r2SCAN on r2SCAN+rVV10 geometries predicts that a Si atom (bonded to N and 3 C) of intact adsorbed SiMe3(NMe2) on clean Ru(0001) (surface coverage 0.99 nm⁻²) (remark: the hole is probably overscreened in this small cell) has a Bader charge of Si (with the core hole, counting its charge) of 2.05 e and an adsorbate's gain of Bader electrons with the core hole (which overstates the charge transfer) of 0.43.
B2GP-PLYP-D3(BJ)//ωB97X-D3(BJ) predicts that the gas-phase dissociation Ru(dmae)2 → Ru(dmae) + dmae (dmae: 2-dimethylaminoethoxo) (remark: not checked against measurements; a ground state's spin is unsure; spin-contaminated) has a bond dissociation energy at 0 K of 5.38 eV.
rev-vdW-DF2 gives the CH3C(CH3)N* fragmentation step giving CH3CN* + CH3* on a TiN(100) slab with an N/Ti mixed termination (remark: this method missed its lab check) an activation barrier from the adsorbed reactant of 1.43 eV.
rev-vdW-DF2 gives Ir(211) with adsorbed BH2OC(CH3)(CHC(CH3)(O)) (remark: a bond is so stretched that an adsorbate may be little more than its pieces; some starts fell apart, so it may be short-lived) a shortest bond from adsorbate B to surface Ir of 2.09 Å, a shortest bond from adsorbate H to surface Ir of 1.64 Å, a shortest bond from adsorbate C to surface Ir of 2.13 Å, a shortest bond from adsorbate O to surface Ir of 2.07 Å, a B-H bond length within the adsorbate of 1.21 Å and a B-O bond length within the adsorbate of 1.37 Å.
RPBE + defect scattering theory gives the Si_Rh defect in RhSi (space group P213, No. 198) (remark: not checked against measurements; only the initial slope, as a whole at.% may add far less; may not be converged with the cell's size) a residual resistivity in the dilute limit of 619 μΩ cm per at.%.
r2SCAN+rVV10//rev-vdW-DF2 predicts that the reaction OCHNCHC(O)O* → OCHNCHCO* + O* on Cu(111) (remark: not checked against measurements) has a reaction energy (each species adsorbed separately) of 0.71 eV.
r²SCAN gives interstitial H in amorphous In-Ga-Zn oxide (In:Ga:Zn = 4:2:3) (charge +1, as a hydroxyl whose O is bonded to Zn at 1.98 Å, In at 2.17 Å, In at 2.58 Å, with the next O 1.96 Å from H) (remark: a learned potential made the glass; this method's wavenumbers just missed their lab check) a harmonic O-H stretch wavenumber of 3416 cm-1, a O-H bond length of 0.982 Å and a Bader charge of H of 0.60 e.
r2SCAN+rVV10 predicts that the perovskite compound CaTiO3 ((001) film, -3% epitaxial strain, Pm phase, pseudocubic setting a ≤ b) (remark: this method missed its lab check; the cell is polar, so this may be a frozen ferroelectric's response; r2SCAN+rVV10 missed a lab check of how strain shifts anatase's soft mode) has a soft-mode frequency along a of 153 cm-1, a soft-mode frequency along b of 159 cm-1, a soft-mode frequency along c of 132 cm-1, a soft-mode share of the ionic permittivity along a of 0.10, a soft-mode share of the ionic permittivity along b of 0.17 and a soft-mode share of the ionic permittivity along c of 0.27.